Calculated properties

When Al_In + F near the interface of amorphous HfO₂ on amorphous In₂O₃ (within non-crystalline In₂O₃, 3.0 Å from interface no. 1) is calculated with r²SCAN (remark: one site in one model; shallow levels aren't counted; includes a wider rearrangement of the stack), the energetically favored charge state with the Fermi level at the top of the valence band of amorphous In₂O₃ is 1 e and the thermodynamically stable charge state for E_F at the a-In₂O₃ CBM is -1 e.